{"compound": "Al2AsP", "space_group": "Imm2", "method": "optB88-vdW", "density of states N(E) averaged over approximately EF ± 0.2 eV [states/eV per atom]": 0.354}
{"compound": "YCd2CP", "space_group": "P4mm, #99", "method": "PBEsol", "density of states N(E) averaged over approximately EF ± 0.2 eV [states/eV per atom]": 0.163}